First-principles data

Crystal & Space group & Case & Method & Result \\
\hline
W$_3$Re & Fm$\bar{3}$m, cubic & - & r²SCAN & density 19.61 g/cm³; cohesive energy 7.83 eV/atom; states at Fermi level 0.654 per eV per atom \\
CaRh$_2$Ge$_2$ & I4/mmm, tetragonal & - & r²SCAN & net moment 0.00 μB per atom \\
Mg$_3$Al & Pm$\bar{3}$m, cubic & - & r²SCAN & volume 20.5 Å³ per atom \\
ZrV3O9 & Cc & - & r2SCAN+U & volume 17.0 Å³ per atom \\
Li$_3$RhAl$_4$ & I4/mmm, tetragonal & (001) surface & r²SCAN & surface energy 1.08 J/m² \\
NaGe$_3$P$_3$ & Pmc2$_1$, orthorhombic & - & r²SCAN & net moment 0.00 μB per atom \\
Cu2Ga & P63/mmc & - & r²SCAN & energy of formation -0.07 eV per atom \\
MnSc2Se2S2 & Imma & - & HSE06 & calculated band gap 2.00 eV \\